First-principles data

When CH2 adsorbed on Ru(0001) precovered with 3.1 Me-amd per nm² (1.59 nm² cell, Me-amd: N,N'-dimethylacetamidinate) is calculated with rev-vdW-DF2, the minimum bond length from adsorbed-species carbon to surface ruthenium is 2.07 angstrom, the minimum bond length from adsorbed-species hydrogen to surface ruthenium is 1.87 angstrom and the d_max(C-H) within the adsorbate is 1.19 angstrom.
When tmm adsorbed on Al/Ru-terminated RuAl(110) (tmm: trimethylenemethane) is calculated with rev-vdW-DF2, the minimum bond length from adsorbed-species carbon to surface ruthenium is 2.13 angstrom and the max. C-C bond length (adsorbate) is 1.48 angstrom.